Simulation summary

crystal, functional, remark, result
glassy tin gallium oxide (Ga/(Sn+Ga) = 0.28), r2SCAN+rVV10, a learned potential made the glass, ρ 6.277 g/cm^3; modulus of elasticity in tension 126.596 GPa; ⟨CN_cation⟩ 5.563; bond length averaged over all bonds 2.031 Å; E_form -1.801 eV per atom
amorphous As30Se45Te25, r2SCAN+rVV10, a learned potential made the glass; its conductivities tend to be high, glass-limit thermal conductivity at 300 K from Cahill's formula 0.24 W/(m·K); high-temperature k_min from the Cahill model 0.25 W/(m·K); longitudinal acoustic (LA) sound velocity v_LA 2.14 km/s; transverse speed of sound 1.13 km/s